Simulation summary

Task: estimate the harmonic transition-state theory on RPBE//rev-vdW-DF2 result for the reaction Rh(CO)2* → Rh(CO)* + CO* on Al/Rh-terminated RhAl(110) precovered with 5.9 Al(CH3) per nm² (1.01 nm² cell) (remark: the layer rearranges into a higher form than its reference, and a lower one may exist; the saddle has no imaginary mode on a rigid slab).
Answer: log10(k_rev/s⁻¹) at 300 °C, per site at unit coverages 1.4

Task: estimate the harmonic transition-state theory on rev-vdW-DF2 result for the reaction CH* → C* + H* on Co/Si-terminated CoSi(100) precovered with 15.4 Si per nm² (1.17 nm² cell) (remark: this method missed its lab check on clean surfaces' barriers; the surface itself rearranges; the layer rearranges into a higher form than its reference, and a lower one may exist).
Answer: log10(k_rev/s⁻¹) at 300 °C, per site at unit coverages 1.0

Task: estimate the harmonic transition-state theory on rev-vdW-DF2 result for the conversion of adsorbed RuCl2(CO)3 and adsorbed aluminum into adsorbed RuCl(CO)3 and adsorbed AlCl on Ru(0001) (remark: this method missed its lab check on barriers; a ligand is bound by another atom than usual).
Answer: log10(k_rev/s⁻¹) at 300 °C, per site at unit coverages 2.3

Task: estimate the harmonic transition-state theory on RPBE//rev-vdW-DF2 result for the reaction SiHCl3* → SiHCl2* + Cl* on Si-terminated NiSi2(111) precovered with 1.7 PF3 per nm² (1.15 nm² cell) (remark: an adsorbed state may be short-lived; DFT didn't follow the whole path).
Answer: log10(k_rev/s⁻¹) at 300 °C, per site at unit coverages -2.6

Task: estimate the harmonic transition-state theory on optB88-vdW//rev-vdW-DF2 result for the surface reaction CH3CH2OH(ads) + F(ads) → CH3CH2O(ads) + HF(ads) on Rh(111) bearing 9.9 preadsorbed F per nm² (1.01 nm² cell) (remark: the same calculation in rev-vdW-DF2 missed its lab check on clean surfaces' barriers; an adsorbed state may be short-lived).
Answer: log10(k_rev/s⁻¹) at 300 °C, per site at unit coverages 3.9

Task: estimate the harmonic transition-state theory on RPBE//rev-vdW-DF2 result for the dissociation of adsorbed Ni(PF3)3 into adsorbed Ni(PF3)2 and PF3 on the Al-terminated Ni2Al3(10-11) surface (remark: an adsorbate has partly split; no saddle was found on the path).
Answer: log10(k_rev/s⁻¹) at 300 °C, per site at unit coverages -4.6

Task: estimate the harmonic transition-state theory on r2SCAN+rVV10//rev-vdW-DF2 result for the reaction MoCp(CO)2(NO)* + O* → MoCp(CO)(NO)* + CO2* on Mo(111) (remark: the same calculation in rev-vdW-DF2 missed its lab check on barriers; a much lower path may exist; the path's real top is probably higher; only an estimate, as no saddle converged).
Answer: log10(k_rev/s⁻¹) at 300 °C, per site at unit coverages -8.5

Task: estimate the harmonic transition-state theory on optB88-vdW//rev-vdW-DF2 result for CH4* ⟶ CH3* + H* on a 7.8 nm⁻² CH3-precovered, Si-terminated NbSi2(10-12) surface (1.53 nm² cell) (remark: the same calculation in rev-vdW-DF2 missed its lab check on clean surfaces' barriers; the surface itself rearranges; the layer rearranges into a higher form than its reference, and a lower one may exist; may include a further rebuilding of the surface).
Answer: log10(k_rev/s⁻¹) at 300 °C, per site at unit coverages 5.8

Q: What does harmonic transition-state theory on r2SCAN+rVV10//rev-vdW-DF2 give for the conversion of adsorbed CHC(O)CCHO and adsorbed oxygen into adsorbed CC(O)CCHO and adsorbed OH on Ir(100) (remark: the same calculation in rev-vdW-DF2 missed its lab check on barriers)?
A: The log10(k_rev/s⁻¹) at 300 °C, per site at unit coverages is 8.9.

Q: What does harmonic transition-state theory on RPBE//rev-vdW-DF2 give for the reaction Ta(CH3O)4(NH2)* → Ta(CH3O)4* + NH2* on N-terminated ε-TaN(10-11)?
A: The log10(k_rev/s⁻¹) at 300 °C, per site at unit coverages is -4.8.

Q: What does harmonic transition-state theory on RPBE//rev-vdW-DF2 give for the reaction SiH3CH3* → CH3* + SiH3* on Ni/Si-terminated NiSi(111) precovered with 1.9 acac per nm² (1.54 nm² cell, acac: acetylacetonate) (remark: only an estimate, as no saddle converged)?
A: The log10(k_rev/s⁻¹) at 300 °C, per site at unit coverages is -9.6 and the log10 of the reactive sticking coefficient at 300 °C, neglecting site blocking by the layer is -22.1.

Task: estimate the harmonic transition-state theory on rev-vdW-DF2 result for the reaction Ni(CH2CHCH2)* → Ni(CH2CHCH)* + H* on Al/Ni-terminated NiAl(110) precovered with 6.4 Al(CH3) per nm² (0.94 nm² cell) (remark: this method missed its lab check on clean surfaces' barriers; the layer rearranges into a higher form than its reference, and a lower one may exist; an adsorbed state may be short-lived).
Answer: log10(k_rev/s⁻¹) at 300 °C, per site at unit coverages 10.2